Q: What does PBE give for ZrMoN2 in R-3m?
A: The DOS near E_F (about ±0.2 eV) is 0.551 states/eV per atom.

Q: What does PBEsol give for Li2NbBiO6 in R3 (-0.5% biaxial strain in the (0001) plane)?
A: The strain along the (0001) plane normal is 0.204 %.

Q: What does PBEsol give for BiSbTe₃ in R3m, rhombohedral (under an applied pressure of 8 GPa)?
A: The lattice parameter a is 3.996 Å, the unit-cell parameter c is 29.81 Å, the density ρ is 8.624 g cm⁻³ and the mean nearest-neighbour (NN) spacing is 3.026 Å.

Q: What does r2SCAN give for a sheet of ZrPtS2Se2 (-0.75% biaxial strain in its plane)?
A: The mean nearest-neighbour (NN) spacing is 2.468 Å, the thickness d from the bottommost to the topmost atom is 3.219 Å, the shortest Zr–neighbor distance in the first coordination shell is 2.455 Å and the longest Zr–X distance (X = first-shell neighbor) is 2.817 Å.